* AsMnTe (P2_1/c): r2SCAN magnitude of ms(Mn) with SOC 3.98 μ_B, magnitude of ms(As) with SOC 0.16 μ_B, total ms (with SOC) 4.00 μB per formula unit